First-principles data

Rb2WCl4F2 in No. 12
functional: r2SCAN+U+rVV10 shifted to the HSE06 gap
onset of direct absorption at 10 per μm: 4.87 eV

NH4(H2O2)F in Pnma
functional: r2SCAN+rVV10 shifted to the HSE06 gap
onset of direct absorption at 10 per μm: 9.73 eV

IrH2F6 in No. 14
functional: r2SCAN+rVV10 shifted to the HSE06 gap
onset of direct absorption at 10 per μm: 5.13 eV

CaBiS2F in P4/nmm
functional: r2SCAN shifted to the HSE06 gap+SOC
onset of direct absorption at 10 per μm: 1.41 eV
direct absorption at 589 nm: 43 per μm

K2Zn2AsP in No. 187
functional: r2SCAN+rVV10 shifted to the HSE06 gap
onset of direct absorption at 10 per μm: 2.78 eV
direct absorption at 589 nm: 6.3 per μm

C16H20MnN8O6 in No. 2
functional: r2SCAN+rVV10 shifted to the HSE06 gap
onset of direct absorption at 10 per μm: 5.00 eV

Ba2ZnN2 in No. 139
functional: r2SCAN shifted to the HSE06 gap
onset of direct absorption at 10 per μm: 2.53 eV
direct absorption at 589 nm: 6.4 per μm

C20H20CoN6O10 in P-1
functional: r2SCAN+rVV10 shifted to the HSE06 gap
onset of direct absorption at 10 per μm: 4.80 eV

RbNaTcO4 in No. 82
functional: r2SCAN shifted to the HSE06 gap
onset of direct absorption at 10 per μm: 5.36 eV

C26H28O2S4 in P-1
functional: r2SCAN+rVV10 shifted to the HSE06 gap
onset of direct absorption at 10 per μm: 1.06 eV

Rb2FeIF6 in No. 139
functional: r2SCAN+U shifted to the HSE06 gap
onset of direct absorption at 10 per μm: 5.24 eV

YAsTe in No. 62
functional: r2SCAN+rVV10 shifted to the HSE06 gap
onset of direct absorption at 10 per μm: 1.11 eV

WO(P2O7) in No. 62
functional: r2SCAN shifted to the HSE06 gap
onset of direct absorption at 10 per μm: 4.55 eV

Ba2GeSe2S2 in No. 11
functional: r2SCAN+rVV10 shifted to the HSE06 gap
onset of direct absorption at 10 per μm: 3.51 eV

NaTi2N3 in No. 63
functional: r2SCAN shifted to the HSE06 gap
onset of direct absorption at 10 per μm: 2.78 eV

YZr9O20 in No. 1
functional: r2SCAN shifted to the HSE06 gap
onset of direct absorption at 10 per μm: 6.09 eV